Simulation summary

With r²SCAN, we obtain for Ta2AuZn (Cmm2, orthorhombic) a volume of 16.8 Å³ per atom. Calculations on Zn2GaTe4 (I-42m, tetragonal) with r2SCAN+rVV10 yield an interband ε2 (0.5 eV) of 12, an interband ε2 (0.75 eV) of 10, an interband ε2 (1 eV) of 5.0, an interband ε2 (1.25 eV) of 3.0, an interband ε2 (1.5 eV) of 1.6 and an interband ε2 (2 eV) of 0.83. Calculations on MnP4O11 (P-1, triclinic) with HSE06 yield a sizes of the largest moments within atomic spheres (Mn) of 4.28 μB. With r2SCAN+SOC, we obtain for MgIBr (C2/m) a valence spin splitting of 0.00 meV, a valence spin splitting coefficient α of 0.00 eV Å, a conduction spin splitting of 0.00 meV and a conduction spin splitting coefficient α of 0.00 eV Å. Calculations on CoRh4Ir5 (P4/mmm, tetragonal) with r²SCAN yield a field gradient Vzz (Co) of 2.31 ×10²¹ V/m², a field gradient's asymmetry (Co) of 0.00, a quadrupole coupling size (Co) of 23.5 MHz and a highest NQR line (Co) of 5.03 MHz. With r2SCAN+rVV10, we obtain for K2CaCl4 (Pbam, orthorhombic) a field gradient Vzz (K) of -1.24 ×10²¹ V/m², a field gradient's asymmetry (K) of 0.89, a quadrupole coupling size (K) of 1.80 MHz, a highest NQR line (K) of 1.01 MHz, a field gradient Vzz (Ca) of -1.93 ×10²¹ V/m² and a field gradient's asymmetry (Ca) of 0.93. Calculations on Rb8Zr6GeBr20 (Fm-3m, cubic) with r2SCAN+rVV10 yield a formation energy of -1.72 eV per atom. Calculations on Na2CdCl4 (Pbam) with r2SCAN+SOC yield a valence spin splitting of 0.00 meV, a valence spin splitting coefficient α of 0.00 eV Å, a conduction spin splitting of 0.00 meV and a conduction spin splitting coefficient α of 0.00 eV Å. Calculations on Mg2MnGa3 (Cmcm, orthorhombic) with r²SCAN yield a net magnetic moment of 0.00 μB per atom. With r²SCAN, we obtain for YZrCu4Si4 (P4/mmm) an electrons per atom (filled shells, Y 4d) of 2.4, a band centre from the Fermi level (filled shells, Y 4d) of -3.15 eV, an electrons per atom (filled shells, Zr 4d) of 3.2, a band centre from the Fermi level (filled shells, Zr 4d) of -2.80 eV, an electrons per atom (filled shells, Cu 3d) of 9.7 and a band centre from the Fermi level (filled shells, Cu 3d) of -4.27 eV. Calculations on Na2Sc2TeS6 (C2/m) with r²SCAN yield a mean Bader charge (Na) of 0.87 e, a mean Bader charge (Sc) of 1.88 e, a mean Bader charge (Te) of 1.34 e and a mean Bader charge (S) of -1.14 e. With r2SCAN+rVV10, we obtain for La3YSb2 (Immm, orthorhombic) a volume of 31.9 Å³ per atom.